GaV in P4/mmm, #123 by DFT (r2SCAN) -> CIELAB lightness 76, colour parameter a* 0.00, CIELAB yellow-blue coordinate b* -3, C*_ab 3
Y3Mg2In4 in C2/m by DFT (r2SCAN) -> CIELAB lightness 76, colour parameter a* 0.00, CIELAB yellow-blue coordinate b* 2, C*_ab 2